Computed values

Formula & Symmetry & Case & Theory & Remark & Result \\
\hline
gallium(III) phosphide & F-43m & Na interstitial at the (111) CTB, a rotation twin, charge +1, relative to its lowest site in the bulk on the polar fault's lower-energy side & HSE06 on r2SCAN geometries (VASP) & not checked against measurements; uncertain by about 0.005 eV from the potential step across the fault & site energy (0.1 Å from the fault's middle towards the anion face, beside 3 P and 3 Ga) -0.542 eV \\
silicon & P63/mmc & O_Si at the (0001) I3 (T2) stacking fault, charge 0, relative to its site in the bulk & HSE06 on r2SCAN geometries (VASP) & not checked against measurements & site energy (1.2 Å from the fault's middle, in hexagonal stacking) 0.020 eV; site energy (2.0 Å from the fault's middle, in cubic stacking) 0.000 eV \\
silicon carbide & F-43m & Si-site Se at the (111) ISF, charge 0, relative to its site in the bulk & r2SCAN (VASP) & not checked against measurements; the charge may not stay on the guest; a lower structure may be missing & site energy (0.3 Å from the fault's middle towards the cation face, in hexagonal stacking) -0.056 eV; site energy (2.2 Å from the fault's middle towards the anion face, in hexagonal stacking) 0.226 eV; site energy (2.8 Å from the fault's middle towards the cation face, in cubic stacking) 0.066 eV; site energy (4.7 Å from the fault's middle towards the anion face, in cubic stacking) 0.110 eV; site energy (12.3 Å from the fault's middle towards the anion face, in cubic stacking) 0.009 eV \\
boron phosphide & F-43m & Ca substituting for B at the (111) coherent twin boundary, a rotation twin, charge -1, relative to its site in the bulk on the polar fault's lower-energy side & HSE06 on r2SCAN geometries (VASP) & not checked against measurements; uncertain by about 0.005 eV from the potential step across the fault & site energy (1.0 Å from the fault's middle towards the anion face, in hexagonal stacking) -0.038 eV; site energy (1.6 Å from the fault's middle towards the cation face, in cubic stacking) -0.493 eV \\